DFT results

Q: What does rev-vdW-DF2 give for the band of the rock of CH3 bonded to Si (the highest in wavenumber of 3 such; 3 modes per cell) at the reacting site after the step Si-H* + SiMe3(NMe2) → Si-SiMe3* + HNMe2 on hydrogen-terminated silicon (110) with one hydrogen atom on every surface atom (1.3 nm² cell) (remark: not checked against measurements; the product may have lower forms)?
A: The infrared intensity I⊥ (per cell, field perpendicular to the surface plane) is 75 km/mol.